According to DFT (r2SCAN), an O atom (bonded to 1 In, 1 Ga and 1 Zn; 3.04 Å from the defect) at an O vacancy (charge +2; the missing O was bonded to 2 In and 1 Ga; nearest metals In at 2.3 Å, In at 2.5 Å, Ga at 3.0 Å, In at 3.2 Å and Ga at 3.4 Å) in amorphous InGaZnO4 (remark: not checked against measurements; a learned potential made the glass; without the cell's charged background, about 0.2 eV higher per unit of positive charge; with the core hole its sign may differ) has an initial-state chemical shift of the O 1s binding energy from its mean in the defect-free film of 0.35 eV and an O 1s binding energy shift in the initial-state approximation, relative to the same atom without the defect of 0.44 eV.